Computed values

Task: estimate the RPBE-D3//r2SCAN+rVV10 result for WF₆-adsorbed α-cristobalite SiO₂ (101) surface, 4.9 single silanol groups/nm² (adsorbed as the whole molecule, 0.61 per square nanometre) (remark: the same calculation in r2SCAN+rVV10 missed its lab check).
Answer: adsorption energy (negative if bound) -0.31 eV